Co-for-Si substitution at the CSL interface of B20 CoSi(001) and TiN(111) (N-terminated), most stable site, antisite density one per 1.15 nm², cells matched 6:15 at the surfaces, in-plane twist 0°, TiN strains 1.5% and -2.4% by r2SCAN meta-GGA (remark: an idealized interface, with no sites tried inside the TiN; the host has moments that may be an artifact; the interface was relaxed in a higher electronic state) => Voronoi volume of the Co antisite atom 11.2 Å³